Simulation summary

MoRhP [Pnma], compare: mixture
functional: DFT-PBEsol
band gap in PBEsol: 0.00 eV